compound; case; method; remark; result
a-SiO2 with a surface OH coverage of 4.1 per nm²; "reaction O-H* + WCl5 → O-WCl4* + HCl at a full inhibitor layer of (dimethylamino)trimethylsilane (bound by SiMe3(NMe2) + H* → SiC3H9* + C2H7N; 2.8 per nm²), less one molecule per cell,, 1.45 nm² cell, gas at 10 Pa"; transition-state theory on HSE06-D3(BJ)//r²SCAN+rVV10; "not checked against measurements; from a constrained structure, not a true saddle; one patch of a glass that a learned potential made; the slab has a lower form; with estimated vibrations"; "Arrhenius parameter E_a for the rate constant from the adsorbed state at 400 °C 0.77 eV; log10 of the rate constant from the adsorbed state in s⁻¹ at 400 °C 7.4; decadic logarithm of the reverse reaction rate constant, k in s⁻¹, at 400 °C 10.3; decadic logarithm of the reaction probability per incident molecule at 400 °C -3.0"
amorphous Si3N4 with 4.3 NH2 and 4.3 NH per nm²; "reaction [C5H7O2]* + Ru(C6H6)(chd) → [C5H7O2]Ru(C6H6)* + chd (Ru(C6H6)(chd) = (benzene)(1,3-cyclohexadiene)ruthenium) at a full inhibitor layer of acetylacetone (enol) (bound by Hacac + NH2* → C5H7O2* + NH3; 3.4 per nm²), 1.16 nm² cell, gas at 10 Pa"; transition-state theory on optB88-vdW//r²SCAN+rVV10; "not checked against measurements; from a constrained structure, not a true saddle; its edge-sharing tetrahedra may be unusually reactive; one patch of a glass that a learned potential made; the products lie above the transition state; the slab has a lower form; with estimated vibrations"; "Arrhenius parameter E_a for the rate constant from the adsorbed state at 250 °C 2.53 eV; log10 of the rate constant from the adsorbed state in s⁻¹ at 250 °C -11.1; decadic logarithm of the reaction probability per incident molecule at 250 °C -26.4"
bare ruthenium(0001); "reaction HfCl4 → HfCl3* + Cl* at a full inhibitor layer of benzotriazole (bound by benzotriazole → C6H5N3*; 1.9 per nm²), less one molecule per cell,, 1.57 nm² cell, gas at 10 Pa"; transition-state theory on optB88-vdW//r²SCAN+rVV10; "not checked against measurements; with estimated vibrations"; "Arrhenius parameter E_a for the rate constant from the adsorbed state at 250 °C 0.13 eV; log10 of the rate constant from the adsorbed state in s⁻¹ at 250 °C 11.9; decadic logarithm of the reverse reaction rate constant, k in s⁻¹, at 250 °C 12.3; log10(r_fwd / s⁻¹) per site at 250 °C, reverse reaction neglected 4.1"
a-Al2O3 with a surface OH coverage of 7.2 per nm²; reaction O-H* + BCl3 → O-BCl2* + HCl, 1.11 nm² cell, gas at 10 Pa; transition-state theory on ωB97M-V//r²SCAN+rVV10; "r2SCAN+rVV10 missed its lab check on sticking probabilities; a lower path may exist; includes a surface proton's move; one patch of a glass that a learned potential made; other bonds change too; the saddle may be that of another motion; the slab has a lower form; with estimated vibrations"; "Arrhenius parameter E_a for the rate constant from the adsorbed state at 250 °C 0.66 eV; log10 of the rate constant from the adsorbed state in s⁻¹ at 250 °C 7.1"
bare tungsten(110); "reaction Hf(MeCp)2Me(OMe) → C14H19HfO* + H* (by C-H scission; Hf(MeCp)2Me(OMe) = methoxo(methyl)bis(methylcyclopentadienyl)hafnium) at a full inhibitor layer of bis(dimethylamino)dimethylsilane (bound by SiMe2(NMe2)2 → SiC4H12N* + C2H6N*; 1.3 per nm²), 1.48 nm² cell, gas at 10 Pa"; transition-state theory on optB88-vdW//r²SCAN+rVV10; "not checked against measurements; the inhibitors move aside, over an unknown barrier; with estimated vibrations"; "Arrhenius parameter E_a for the rate constant from the adsorbed state at 250 °C 1.14 eV; log10 of the rate constant from the adsorbed state in s⁻¹ at 250 °C -0.3; decadic logarithm of the reverse reaction rate constant, k in s⁻¹, at 250 °C 4.5; decadic logarithm of the reaction probability per incident molecule at 250 °C -10.9"
pristine TiN(100); "reaction WF6 → WF5* + F* at a full inhibitor layer of acetylacetone (enol) (bound by Hacac → C5H7O2* + ½ H2; 3.4 per nm²), less one molecule per cell,, 1.78 nm² cell, gas at 10 Pa"; transition-state theory on optB88-vdW//r²SCAN+rVV10; "not checked against measurements; from a constrained structure, not a true saddle; its electronic state is in doubt; the adsorbed precursor is ionized, so this holds only at about one per cell; the rate leaves out the wait in a deeper state, so may be far too fast; the top may be a constrained point on the way into the layer; with estimated vibrations"; "Arrhenius parameter E_a for the rate constant from the adsorbed state at 400 °C 0.46 eV; log10 of the rate constant from the adsorbed state in s⁻¹ at 400 °C 8.7"
a-HfO2 with a surface OH coverage of 6.7 per nm²; "reaction O-H* + HfCp(NMe2)3 → O-Hf(C5H5)(NMe2)2* + HNMe2 (HfCp(NMe2)3 = (cyclopentadienyl)tris(dimethylamido)hafnium) at a full inhibitor layer of butanethiol (bound by BuSH + OH* → C4H9S* + H2O; 3.3 per nm²), less one molecule per cell,, 1.19 nm² cell, gas at 10 Pa"; transition-state theory on ωB97M-V//r²SCAN+rVV10; "not checked against measurements; an unconfirmed saddle; one patch of a glass that a learned potential made; with estimated vibrations"; "Arrhenius parameter E_a for the rate constant from the adsorbed state at 250 °C 0.07 eV; log10 of the rate constant from the adsorbed state in s⁻¹ at 250 °C 10.9; decadic logarithm of the reverse reaction rate constant, k in s⁻¹, at 250 °C 12.3; decadic logarithm of the reaction probability per incident molecule at 250 °C -0.7"